Q: What does DFT (PBE) give for TaVN₂ in P6̄m2, #187?
A: The single-crystal elastic constant C44 is 227.9 GPa.